{"formula": "CuPdZrMg", "sg": "F4̄3m, no. 216", "xc": "PET-OMat-S (machine-learned potential)", "longitudinal sound velocity vl (polycrystalline) [km s⁻¹]": 4.677, "polycrystalline transverse sound velocity [km s⁻¹]": 2.167, "elastic Debye temperature θD [K]": 282.4}
{"formula": "Sr2Ca2Pt2Pd", "sg": "R3m", "xc": "HSE06", "longitudinal sound velocity vl (polycrystalline) [km s⁻¹]": 3.316, "polycrystalline transverse sound velocity [km s⁻¹]": 1.767, "elastic Debye temperature θD [K]": 196.6}
{"formula": "vacancy-ordered double perovskite rubidium hexachlorotitanate", "xc": "r2SCAN", "longitudinal sound velocity vl (polycrystalline) [km s⁻¹]": 3.048, "polycrystalline transverse sound velocity [km s⁻¹]": 1.710, "elastic Debye temperature θD [K]": 187.5}
{"formula": "AlIn₃P₂SbAs", "sg": "Cm, no. 8", "xc": "MACE-MPA-0 (machine-learned potential)", "longitudinal sound velocity vl (polycrystalline) [km s⁻¹]": 4.478, "polycrystalline transverse sound velocity [km s⁻¹]": 2.325, "elastic Debye temperature θD [K]": 255.7}
{"formula": "AgPd₈Fe₂", "sg": "C2/m, no. 12", "xc": "PBEsol", "longitudinal sound velocity vl (polycrystalline) [km s⁻¹]": 4.924, "polycrystalline transverse sound velocity [km s⁻¹]": 2.409, "elastic Debye temperature θD [K]": 331.5}
{"formula": "Al₅Cu₂CoRh₂", "sg": "Amm2, no. 38", "xc": "PBEsol", "longitudinal sound velocity vl (polycrystalline) [km s⁻¹]": 6.077, "polycrystalline transverse sound velocity [km s⁻¹]": 2.990, "elastic Debye temperature θD [K]": 428.3}
{"formula": "Pd₂GdSi", "sg": "Pnma, no. 62", "xc": "r2SCAN", "longitudinal sound velocity vl (polycrystalline) [km s⁻¹]": 4.595, "polycrystalline transverse sound velocity [km s⁻¹]": 2.281, "elastic Debye temperature θD [K]": 291.8}
{"formula": "Al₄GaInSb₄As₂", "sg": "Cm, no. 8", "xc": "PET-OMAD-S (machine-learned potential)", "longitudinal sound velocity vl (polycrystalline) [km s⁻¹]": 4.426, "polycrystalline transverse sound velocity [km s⁻¹]": 2.474, "elastic Debye temperature θD [K]": 270.8}
{"formula": "Cd₄S₂TeSe", "sg": "I4̄, no. 82", "xc": "PBEsol", "longitudinal sound velocity vl (polycrystalline) [km s⁻¹]": 3.727, "polycrystalline transverse sound velocity [km s⁻¹]": 1.719, "elastic Debye temperature θD [K]": 190.4}
{"formula": "Co2FeIn", "sg": "Immm", "xc": "r2SCAN", "longitudinal sound velocity vl (polycrystalline) [km s⁻¹]": 5.368, "polycrystalline transverse sound velocity [km s⁻¹]": 2.859, "elastic Debye temperature θD [K]": 403.3}
{"formula": "InNiGe", "sg": "F-43m", "xc": "PET-OMat-S (machine-learned potential)", "longitudinal sound velocity vl (polycrystalline) [km s⁻¹]": 4.141, "polycrystalline transverse sound velocity [km s⁻¹]": 1.849, "elastic Debye temperature θD [K]": 237.6}
{"formula": "RhMnTiGe", "sg": "F4̄3m, no. 216", "xc": "PET-OMat-S (machine-learned potential)", "longitudinal sound velocity vl (polycrystalline) [km s⁻¹]": 6.168, "polycrystalline transverse sound velocity [km s⁻¹]": 3.456, "elastic Debye temperature θD [K]": 482.3}
{"formula": "Sc₂LuMg₃N₃O₃", "sg": "C2/m, no. 12", "xc": "HISS", "longitudinal sound velocity vl (polycrystalline) [km s⁻¹]": 8.465, "polycrystalline transverse sound velocity [km s⁻¹]": 5.230, "elastic Debye temperature θD [K]": 774.4}
{"formula": "Ag₃Sr₂BaO₆", "sg": "C2/m, no. 12", "xc": "PBEsol", "remark": "doubtful: it relaxed to a cell whose proportions differ from the given one's by over 8%", "longitudinal sound velocity vl (polycrystalline) [km s⁻¹]": 5.042, "polycrystalline transverse sound velocity [km s⁻¹]": 2.773, "elastic Debye temperature θD [K]": 372.1}
{"formula": "CsFrTeCl₆", "sg": "F4̄3m, no. 216", "xc": "PBEsol", "longitudinal sound velocity vl (polycrystalline) [km s⁻¹]": 2.186, "polycrystalline transverse sound velocity [km s⁻¹]": 1.230, "elastic Debye temperature θD [K]": 128.3}
{"formula": "HfRuCoAl", "sg": "F-43m", "xc": "PBEsol", "longitudinal sound velocity vl (polycrystalline) [km s⁻¹]": 5.683, "polycrystalline transverse sound velocity [km s⁻¹]": 3.168, "elastic Debye temperature θD [K]": 434.7}